First-principles data

RhPt5 in P4/mmm | r2SCAN-L (remark: doubtful: it includes the strain energy of another functional's geometry) | heat of formation: 0.00 eV atom⁻¹
Au4CoSn2S7 in C2 | rSCAN (remark: not the ground state) | maximum atom-resolved spin moment: 2.416 μ_B
Zr2Pt2Se5Te3 in P3m1, ε_biax = +1.2% in the (0001) plane | r2SCAN+D3(BJ) | lattice parameter along the a axis: 3.903 Å | c-axis lattice parameter: 22.98 Å | crystallographic density D_x: 7.397 g/cm3 | average nearest-neighbour interatomic distance: 2.670 Å | shortest bond length from Pt to its first coordination sphere: 2.578 Å | longest Pt–X distance (X = first-shell neighbor): 2.649 Å
indium monoselenide (InSe), 2D form, uniaxial ε = -0.8% along the shortest lattice translation | vdW-DF-C09 | electron effective mass m*: 0.19 mₑ
Ni3PdPt4Pb4 in I4mm, ε_biax = +3% in the (100) plane | PBEsol | average volume per atom: 17.5 Å3/atom
AgScInAl in Pmmm | r2SCAN+SOC | calculated E_g: 0.00 eV
Ag12NiIn3 in P4/mmm | r2SCAN | crystallographic density D_x: 9.978 g/cm3 | average nearest-neighbour interatomic distance: 2.877 Å | lattice parameter along the a axis: 4.177 Å | c-axis lattice parameter: 16.20 Å | average distance from the Ni site to its 12 nearest neighbors: 2.829 Å
MAX-phase Zr2InN, ε_biax = +0.8% in the (0001) plane | HSE06 | calculated E_g: 0.00 eV
InAlAsSb in Pmc2_1 | MS2 (remark: doubtful: it includes the strain energy of another functional's geometry) | heat of formation: -0.24 eV atom⁻¹
MnCo in Pm-3m, under uniaxial strain of +4.5% in the [001] direction | PBEsol+SOC | DOS within ~0.2 eV of E_F: 0.942 states/eV per atom | maximum atom-resolved spin moment: 2.759 μ_B | maximum absolute m_orb over all atomic sites: 0.041 μ_B
Ti4Se5S3 in Pm, same cell size and shape as Hf4Se5S3 | optB86b-vdW (remark: doubtful: the gap is so narrow that the bands may be crossed or inverted) | calculated E_g: 0.13 eV
YPo in P6_3/mmc | HSE06 | lowest q = 0 optical phonon frequency ν_opt (minus sign if imaginary): 78.68 cm-1